DD-PBE0 run on F_i defect in amorphous In-Ga-Zn oxide, cation ratio In:Ga:Zn = 4:2:3, at a site where it rests at charge -1 as a fluoride ion, with F bonded to Zn at 2.04 Å, In at 2.13 Å, Fermi level at the conduction band minimum, against ½F2 (remark: a learned potential made the glass; not checked against measurements; one site in one model) finished: defect formation energy, q = -1 = -3.33 eV
rev-vdW-DF2 run on GaAs(100)-(2×2), ending in As dimers with one H each, band of the bend of AsH bonded to As and two Ga (the lower in wavenumber of 2 such; 4 modes per cell), 1.3 nm² cell finished: harmonic vibrational frequency (intensity-weighted average) = 518 1/cm
transition-state theory on ωB97M(2)//ωB97M-V run on gas-phase reaction WO2(OtBu)2 → WO2(OH)(OtBu) + Me2C=CH2 (remark: not checked against measurements) finished: log10 k_uni (s⁻¹) in the high-pressure limit at 200 °C = -6.3, log10 k_uni (s⁻¹) in the high-pressure limit at 300 °C = -2.8, log10 k_uni (s⁻¹) in the high-pressure limit at 400 °C = -0.3
r2SCAN molecular dynamics run on clean Si₀.₅Ge₀.₅(100) p(2x2) slab with tilted dimers, recoil ejection of Si from the surface, kick 25° from the outward normal at a random open azimuth to the Si atom, which has 3 Si-Ge bonds to the surface and lies 0.88 Å below the highest atom, 1.22 nm² cell at 0 K, one trajectory after a recoil of 6.818 eV finished: attractive force drawing Si back to the surface after 9.34 fs = 1.92 eV/Å, attractive force drawing Si back to the surface after 18.02 fs = 1.54 eV/Å, attractive force drawing Si back to the surface after 27.41 fs = 1.86 eV/Å, attractive force drawing Si back to the surface after 37.96 fs = 2.36 eV/Å, attractive force drawing Si back to the surface after 50.81 fs = 1.74 eV/Å, attractive force drawing Si back to the surface after 69.84 fs = 0.86 eV/Å
r2SCAN (VASP) run on InP (indium(III) phosphide) (F-43m), P-site O at the (111) ISF, charge +1 (remark: not checked against measurements; uncertain by about 0.005 eV from the potential step across the fault) finished: dopant segregation energy at the site closest to the fault plane, taken from the side of the polar fault with the lower dopant energy, negative values meaning segregation is favored = 0.006 eV, dopant segregation energy at the most favorable site near the fault, taken from the side of the polar fault with the lower dopant energy, negative values meaning segregation is favored = -0.014 eV
RPBE//rev-vdW-DF2 run on SiCl₃CH₃* → CH₃* + SiCl₃* on the Si-terminated ZrSi₂(021) surface (c < a < b) (remark: the reactant is unbound in this method, so this means little) finished: intrinsic activation energy of the surface step, from the adsorbed reactant = 2.21 eV
r2SCAN+rVV10//rev-vdW-DF2 run on CH₃CN adsorbed on the N/Ti termination of TiN(100) (remark: the same calculation in rev-vdW-DF2 missed its lab check) finished: adsorption energy E_ads (negative = bound) = -0.75 eV, reaction energy to form it from the gases CH₄, NH₃ and H₂ = 3.08 eV
r2SCAN ΔSCF run on amorphous InGaZnO4 (cooled at 270 K/ps), Zn atom (neighbours O at 1.92, 1.96 and 1.97 Å; H at 1.78 Å; nearest metal Ga at 2.97 Å; 1.78 Å from the defect) at an O vacancy holding one H (charge +1; as H on metal; the missing O was bonded to 2 In and 2 Zn; nearest metals Zn at 2.0 Å, Zn at 2.0 Å, In at 2.1 Å, Zn at 3.2 Å and Ga at 3.3 Å) (remark: not checked against measurements; a learned potential made the glass; includes a lasting rearrangement of the glass; without the cell's charged background, about 0.2 eV higher per unit of positive charge) finished: Zn 2p core-level shift (CLS) from the mean Zn binding energy in the pristine film = -0.08 eV
DD-r2SCAN run on hexagonal lanthana, La-site Sc, in its lowest form at each charge (remark: the supercell may bias an open shell's anisotropy; unreliable, as a carrier is only weakly bound; not checked against measurements) finished: dΔE_f/dε for (001) in-plane biaxial strain (positive in tension), q = -1, εF = 0 at the VBM = 57 meV/%, lowest slope of formation energy vs. tensile strain among defect orientations, uniaxial stress along [100], charge -1, Fermi level at the valence band maximum = -4 meV/%, maximum strain derivative of the defect formation energy over orientations, uniaxial tension along [100], charge state -1, Fermi level at the VBM = 18 meV/%
PBEsol at r2SCAN's lattice run on α-quartz silicon dioxide (P3₂21), Mg–B complex (Mg_Si–B_Si), charge 0, C1 symmetry, local vibrational mode: the 3rd highest of 4, in a phonon gap (remark: its lab check passed, but had no case like this; may lie within the host's longitudinal optical band) finished: harmonic frequency ω = 891 1/cm
r2SCAN+rVV10 run on parallel bilayer of H-MoTe2 in AbA AbA stacking, at -2% biaxial strain, sites lettered from the bottom, anions in capitals (remark: not checked against measurements) finished: energy relative to AbA BcB stacking = 76.17 meV per unit cell, interlayer spacing d (between the facing atomic planes) = 4.270 angstrom
DD-PBE0 on HSE06 geometries run on corundum (aluminum oxide), Al-site Mg, charge 0, spin 1/2, about C1 symmetry finished: sum of Al atomic spin populations = -0.02 electrons, sum of Mg atomic spin populations = 0.00 electrons, sum of O atomic spin populations = 1.02 electrons
LAK on r2SCAN geometries run on amorphous In-Ga-Zn-O (In:Ga:Zn = 1:3:2), Zn atom (bonded to 4 O; 3.88 Å from the defect) at interstitial H (charge -1; as a hydroxyl; nearest metals Zn at 2.5 Å, In at 2.7 Å, Ga at 2.8 Å, In at 2.8 Å and In at 3.0 Å) (remark: such values missed their lab check; a learned potential made the glass; metals trap two of the electrons, and in HSE06 such forms are almost never as stable as charge +1; includes a lasting rearrangement of the glass) finished: nuclear quadrupole coupling constant C_Q of ⁶⁷Zn = 17.3 MHz
transition-state theory on r2SCAN+rVV10 run on bare Ru(0001), reaction CF3C2H4SH → C3H4F3S* + H* (by S-H scission), 1.01 nm² cell, gas at 10 Pa (remark: this method missed its lab check on sticking probabilities; an upper limit; no saddle was found) finished: log₁₀ of the net reaction rate per surface site (s⁻¹) at 150 °C, side reactions ignored = 4.4, log₁₀ of the net reaction rate per surface site (s⁻¹) at 250 °C, side reactions ignored = 4.3, log₁₀ of the net reaction rate per surface site (s⁻¹) at 350 °C, side reactions ignored = 4.3, log₁₀ of the net reaction rate per surface site (s⁻¹) at 450 °C, side reactions ignored = 4.2
B2GP-PLYP-D3(BJ)//ωB97X-D3(BJ) run on gaseous Bi(NH2), name: amidobismuth (remark: not checked against measurements) finished: vertical IP = 7.40 eV, first adiabatic ionization energy = 7.27 eV, electron affinity at the fixed neutral geometry = 0.80 eV, adiabatic electron affinity = 0.93 eV, VDE of the anion = 0.93 eV
r2SCAN on r2SCAN+rVV10 geometries run on hydrogenated amorphous silicon carbonitride (a-SiCN:H, 39 at.% H, Si₃₆N₂₂C₂₈H₅₄ cell), one Kr atom (remark: not checked against measurements; the glass is a bond-switching model) finished: energy barrier for permeation from the gas phase to the highest saddle point on the most favourable path through the glass, median across 5 simulation cells = 1.20 eV, median diffusion barrier over 5 cells (highest point on the lowest-barrier path through the glass, relative to the lowest-energy site) = 1.07 eV
harmonic transition-state theory on optB88-vdW//rev-vdW-DF2 run on the reaction SiH2I2* → SiH2I* + I* on Co/Si-terminated CoSi(100) (remark: the same calculation in rev-vdW-DF2 missed its lab check on barriers; it probably has a faster way to split) finished: log10 of the reverse rate constant in s⁻¹ at 300 °C, per site at unit coverages = 8.2, log10 of the reactive sticking coefficient at 300 °C = 0.0
ωB97M-V//r2SCAN+rVV10 run on amorphous HfO2 with 6.7 OH per nm², reaction O-H* + Ru(tmm)(CO)3 → O-Ru(CO)3(tmm·H)* (Ru(tmm)(CO)3 = tricarbonyl(trimethylenemethane)ruthenium) at a full inhibitor layer of butanethiol (bound by BuSH + OH* → C4H9S* + H2O; 3.3 per nm²), 1.19 nm² cell (remark: not checked against measurements; one patch of a glass that a learned potential made) finished: reaction energy with the products still adsorbed, referenced to the separated reactants = 0.84 eV
DFT (r2SCAN) run on RuAl (ruthenium aluminide) (Pm-3m), in shear on (110) along [001], other stresses relaxed (remark: not checked against measurements; run without spin, though a magnetic state lies lower at the highest stress; approximate; only a few wavevectors were tested) finished: true stress at the onset of the first instability (soft phonon mode) = 17.9 GPa, γ_eng at first instability = 18.3 %
DD-RSH-CAM run on h-boron nitride (P6₃/mmc), B-site Ge (remark: this method missed its lab check) finished: (+1/0) CTL above the VBM = 3.70 eV, (+1/0) CTL below the CBM = 3.03 eV, (0/-1) CTL above the VBM = 4.15 eV, (0/-1) CTL below the CBM = 2.58 eV
DFT (r2SCAN) run on O vacancy decorated with 2 F near the interface of amorphous SiO₂ on amorphous InGaZnO₄ (model no. 2), 1.8 Å into the amorphous SiO2 from interface 2 (remark: one site in one model; not checked against measurements) finished: binding energy relative to 2 separated F interstitials 5.4 Å deep in amorphous SiO₂ (positive for binding), with the Fermi level at the a-InGaZnO₄ VBM = 2.99 eV, binding energy relative to 2 separated F interstitials 5.4 Å deep in amorphous SiO₂ (positive for binding), with the Fermi level at the a-InGaZnO₄ midgap = 4.50 eV, binding energy, positive = bound, referenced to 2 separate F interstitial atoms 5.4 Å into the amorphous SiO₂, at EF = EC(a-InGaZnO₄) = 5.38 eV
hybrid DFT (HSE06) run on Al2O3 on As-terminated In0.5Ga0.5As(001), As atom (bonded to 1 As at 2.55 Å, 1 Ga at 2.59 Å and 1 In at 2.76 Å; 0.0 Å from the defect's centre; 0.9 Å into the In0.5Ga0.5As from the interface) at an As dangling bond (backed by one Al, one Ga and one In) (charge +1; 0.9 Å into the In0.5Ga0.5As from the interface) in a stack (remark: one small model of the interface; the alloy is an ordered stand-in; atoms move off their sites; the defect has rebonded away from its first site) finished: As IAO charge (ground state) = -0.14 e
harmonic transition-state theory on r2SCAN+rVV10//rev-vdW-DF2 run on decomposition of surface-bound Al(CH₃)₂F to surface-bound Al(CH₃)₂ and fluorine adatom on W(110) (remark: the same calculation in rev-vdW-DF2 missed its lab check on barriers; a bond is so stretched that an adsorbate may be little more than its pieces) finished: log10 k_fwd (s⁻¹) at 200 °C = 5.0, log10 k_fwd (s⁻¹) at 300 °C = 6.6, log10 k_fwd (s⁻¹) at 400 °C = 7.7
DFT (PBEsol) run on Cu3Al (Pmmn), randomly placed Cu vacancies, 6.2 per 100 lattice sites, or 8% of the Cu sites (remark: a cell changed shape, which a film might not allow) finished: shortest Al–Al distance = 3.32 angstrom, minimum Al–Cu nearest-neighbor distance = 2.41 angstrom, shortest Cu–Cu distance = 2.41 angstrom
DFT (r2SCAN) run on LiTaO₃ (lithium tantalate) (R3c), LiNbO3-type structure, in tension along [10-11], other stresses relaxed finished: strain energy at 1% tensile strain = 0.7 meV atom⁻¹, strain energy at 2.5% tensile strain = 4.6 meV atom⁻¹, strain energy at 5% tensile strain = 17.5 meV atom⁻¹, strain energy at 7.5% tensile strain = 36.7 meV atom⁻¹, strain energy at 8.8% tensile strain = 47.5 meV atom⁻¹, strain energy at 10% tensile strain = 58.5 meV atom⁻¹
r2SCAN ΔSCF run on amorphous Al2O3 between W(110) electrodes, Al atom (bonded to 2 O at 1.80 to 1.85 Å, 3 W at 2.61 to 3.24 Å and 1 Al at 2.81 Å; 2.1 Å into the amorphous Al2O3 from the electrode's outer plane) in a stack (remark: atoms' shifts narrowly missed their lab check; one small model of the interface; the stack has a lower, rebuilt form; the oxide's binding energies are probably too high) finished: Al 2p core-level binding energy referenced to EF and calibrated against one experimental peak = 73.19 eV
r2SCAN + defect scattering theory run on RhSi (rhodium silicide) (P2₁3), native Si interstitial (remark: not checked against measurements; only the initial slope, as a whole at.% may add far less; may not be converged with the cell's size; a host atom left its site as it relaxed) finished: residual resistivity per atomic percent in the dilute limit = 668 μΩ cm per at.%
ωB97X-D3(BJ) run on reactant complex (RC) of the protolysis ZrCl₄(g) + N₂H₄(g) → Zr(NH₂NH)Cl₃(g) + HCl(g), singlet finished: zirconium–chlorine distance for the bond that the reaction cleaves = 2.42 angstrom, Zr-Cl MBO (bond broken on reaction) = 0.90, hydrogen–nitrogen distance for the bond that the reaction cleaves = 1.01 angstrom, H-N MBO (bond broken on reaction) = 0.94, Zr-N internuclear distance for the bond formed in going from reactants to products = 2.35 angstrom, Zr-N Mayer bond order (bond formed by the reaction) = 0.71
rev-vdW-DF2//r2SCAN+rVV10 run on pristine Mo(110) surface, reaction N2H4 → NHNH2* + H* (dissociative adsorption), 1.12 nm² cell (remark: not checked against measurements) finished: ΔE_ads before reaction (negative if bound) = -1.74 eV, energy change on going from the separated reactants to the product = -2.99 eV
DFT (PBEsol) run on GaN (gallium(III) nitride) (P6₃mc), ordered alloy formed by replacing 1 out of every 6 Ga atoms with Sc, wurtzite structure, neutral Ga5ScN6 cell of symmetry P31m, in tension along [0001], other stresses relaxed finished: Cauchy stress at 1% tensile strain = 2.50 GPa, Cauchy stress at 2.5% tensile strain = 6.38 GPa, Cauchy stress at 5% tensile strain = 12.8 GPa, Cauchy stress at 7.5% tensile strain = 18.9 GPa, Cauchy stress at 10% tensile strain = 24.3 GPa, Cauchy stress at 12.5% tensile strain = 28.4 GPa
hybrid DFT (HSE06) run on Se-substitutional C in freestanding ML 1T-ZrSe₂ (remark: depends on the cell's size; a lower bound, as the guest's own compounds aren't counted; not checked against measurements) finished: neutral formation energy, Zr-rich, with C from graphite = 2.23 eV, neutral formation energy, Se-rich, with C from graphite = 4.58 eV
LAK on r2SCAN geometries run on amorphous indium gallium oxide with an atomic In:Ga ratio of 3:1, In atom (bonded to 5 O; to 6 O without the defect; 3.02 Å from the defect) at an O vacancy (charge 0; the missing O was bonded to 4 In; nearest metals In at 1.9 Å, In at 2.1 Å, In at 2.3 Å, In at 3.0 Å and Ga at 3.2 Å) (remark: such values missed their lab check, which had only other elements; a learned potential made the glass; it may ionize in a larger cell) finished: QCC C_Q for In-115 = -303 MHz